DFT results

BaSrCuO₂Br (space group #160), superlattice period 1 + 1 | MACE-MPA-0+D3(BJ) (machine-learned potential) | bulk modulus 44 GPa